Simulation summary

Crystal & Space group & System & Theory & Remark & Result \\
\hline
IrSi & Pnma & interstitial Rh & r2SCAN meta-GGA & not checked against measurements; it pushes an atom of Ir off its site & solution energy of Rh relative to bulk Rh 1.81 eV \\
hydroxylated α-cristobalite SiO$_{2}$(101) (single silanols, 4.9 OH/nm²) & - & reaction O-Zr(C5H5)(NMe2)2* + H2O2 → O-Zr(C5H5)(NMe2)(OOH)* + HNMe2 (co-reactant's ligand exchange; following O-H* + ZrCp(NMe2)3 → O-Zr(C5H5)(NMe2)2* + HNMe2; the grafted Zr is bonded to one O of the surface), computational cell spanning 1.63 nm^2 & r²SCAN+rVV10 & - & d(Zr–O) of the new bond in the product 1.98 Å; d(H–O) of the new bond in the product 0.98 Å \\
amorphous oxide with a metal composition of In:Ga:Zn = 1:1:2 & - & In atom (bonded to 6 O; 3.62 Å from the defect) at interstitial H (charge -1; as a hydroxyl; nearest metals Zn at 2.5 Å, Zn at 2.6 Å, Zn at 2.6 Å, Zn at 2.6 Å and In at 2.7 Å) & LAK on r²SCAN geometries & such values missed their lab check, which had only other elements; a learned potential made the glass; it may ionize in a larger cell; metals trap two of the electrons, and in HSE06 such forms are almost never as stable as charge +1; includes a lasting rearrangement of the glass & ¹¹⁵In C_Q 126 MHz \\
reactant complex of the gas-phase ligand exchange Ni(EtCp)2 + Al(CH3)3 → Ni(EtCp)(CH3) + Al(EtCp)(CH3)2 & - & spin multiplicity 3 & PBE0-D3(BJ)//ωB97X-D3(BJ) & not checked against measurements & H − H(separated reactants) at 298 K -45.1 kJ/mol \\